{"formula": "Na2YBiO4", "sg": "P2/m", "case": "at 5 GPa", "xc": "r²SCAN+D3(BJ)-ATM", "wavenumber of the lowest-lying optical phonon at the Brillouin zone centre (negative if imaginary) [cm^-1]": 69.78, "average electronic part of the relative permittivity": 4.230, "direction-averaged n(0)": 2.057}
{"formula": "MgPdZn", "sg": "Amm2", "xc": "PET-MAD-S 1.6 (machine-learned potential)", "wavenumber of the lowest-lying optical phonon at the Brillouin zone centre (negative if imaginary) [cm^-1]": 86.49}
{"formula": "NbReS3Se", "sg": "P3m1", "xc": "r²SCAN+D3(BJ)", "wavenumber of the lowest-lying optical phonon at the Brillouin zone centre (negative if imaginary) [cm^-1]": 28.91}
{"formula": "LiThNSe", "sg": "No. 166", "xc": "r²SCAN+D4", "wavenumber of the lowest-lying optical phonon at the Brillouin zone centre (negative if imaginary) [cm^-1]": 83.61, "average electronic part of the relative permittivity": 6.115, "direction-averaged n(0)": 2.473, "optical anisotropy Δn (n_e − n_o)": -0.042}
{"formula": "CsRbThGeS₄", "sg": "No. 10", "xc": "HSE06", "wavenumber of the lowest-lying optical phonon at the Brillouin zone centre (negative if imaginary) [cm^-1]": -108.2}
{"formula": "ordered Ga₀.₂Al₀.₈As₀.₂Sb₀.₈", "sg": "No. 160", "xc": "PET-MAD-S 1.6 (machine-learned potential)", "wavenumber of the lowest-lying optical phonon at the Brillouin zone centre (negative if imaginary) [cm^-1]": 37.50}
{"formula": "ordered Si₀.₁₂₅Ge₀.₈₇₅", "sg": "No. 115", "case": "ε = -3% along [110], all other strain components zero", "xc": "r²SCAN", "wavenumber of the lowest-lying optical phonon at the Brillouin zone centre (negative if imaginary) [cm^-1]": 73.76}
{"formula": "ordered Ga₀.₄Al₀.₆As", "sg": "No. 119", "xc": "PET-MAD-S 1.6 (machine-learned potential)", "wavenumber of the lowest-lying optical phonon at the Brillouin zone centre (negative if imaginary) [cm^-1]": 62.84, "average κ_L at 300 K [W/(m·K)]": 34.17, "lattice thermal conductivity perpendicular to the c axis at 300 K [W/(m·K)]": 39.63, "lattice thermal conductivity (κ_xx + κ_yy + κ_zz)/3 at 300 K with one isotope per element [W/(m·K)]": 34.65}
{"formula": "Y₃AsTe₂", "sg": "No. 164", "case": "+1.5% biaxial strain parallel to (0001)", "xc": "PET-OMat-S (machine-learned potential)", "wavenumber of the lowest-lying optical phonon at the Brillouin zone centre (negative if imaginary) [cm^-1]": 77.86}
{"formula": "Al₆P₅As", "sg": "No. 21", "case": "at 3 GPa", "xc": "GGA-PBEsol", "wavenumber of the lowest-lying optical phonon at the Brillouin zone centre (negative if imaginary) [cm^-1]": 101.5, "average κ_L at 300 K [W/(m·K)]": 38.13, "lattice thermal conductivity (κ_xx + κ_yy + κ_zz)/3 at 300 K with one isotope per element [W/(m·K)]": 38.13}
{"formula": "PdTe₂", "sg": "No. 58", "xc": "GGA-PBEsol", "wavenumber of the lowest-lying optical phonon at the Brillouin zone centre (negative if imaginary) [cm^-1]": 34.73}
{"formula": "ordered Rb₀.₅K₀.₅HCl₂", "sg": "No. 97", "xc": "GGA-PBEsol", "wavenumber of the lowest-lying optical phonon at the Brillouin zone centre (negative if imaginary) [cm^-1]": 49.49, "average electronic part of the relative permittivity": 2.570, "direction-averaged n(0)": 1.603, "optical anisotropy Δn (n_e − n_o)": -0.131}
{"formula": "MnCo₂Ge", "sg": "No. 225", "case": "at 7.5 GPa", "xc": "PET-OMat-S (machine-learned potential)", "wavenumber of the lowest-lying optical phonon at the Brillouin zone centre (negative if imaginary) [cm^-1]": 229.0}
{"formula": "LaYBi₂", "sg": "No. 166", "case": "+0.5% biaxial strain parallel to (101̄0)", "xc": "GGA-PBEsol", "wavenumber of the lowest-lying optical phonon at the Brillouin zone centre (negative if imaginary) [cm^-1]": 83.62}
{"formula": "Cs₂PdS₂", "sg": "No. 71", "xc": "GGA-PBEsol", "wavenumber of the lowest-lying optical phonon at the Brillouin zone centre (negative if imaginary) [cm^-1]": 46.68, "average electronic part of the relative permittivity": 6.166, "direction-averaged n(0)": 2.483}
{"formula": "Sr₃TiAl₂O₉", "sg": "No. 164", "case": "+1% biaxial strain parallel to (0001)", "xc": "MACE-MPA-0 (machine-learned potential)", "wavenumber of the lowest-lying optical phonon at the Brillouin zone centre (negative if imaginary) [cm^-1]": 106.8}